{"compound": "AuIn(001) surface", "space_group": "Cmcm, No. 63", "system": "8.5 Å thick film", "method": "PBEsol", "work function [eV]": 4.50}